Calculated properties

DFT (PBE) run on ZrSnO4 in I41/amd, (001) surface, 5.2 Å film finished: avg. NN distance rNN = 2.041 Å, slab thickness d between the centres of the outermost atoms = 5.156 Å, minimum distance between any two atoms = 1.968 Å